First-principles data

At the HSE06@PBE level, the GaAlN2 (11-20) surface in P3m1, no. 156 (t_film = 4.8 Å) shows an E_vac − E_VBM of 6.31 eV. At the WC level, the cubic InN (110) surface (t_film = 3.6 Å) shows an E_vac − E_VBM of 5.51 eV. At the DFT-PBE level, the KSbSe2 (001) surface in P2/c, no. 13 (t_film = 18.8 Å) shows an E_vac − E_VBM of 4.90 eV. At the DFT-PBEsol level, the (100) surface of SnO2 in I4/m (10.7 Å film) shows an E_vac − E_VBM of 7.26 eV. Experiment gives SnO2 (P42/mnm) an ionisation energy of 8.6 eV.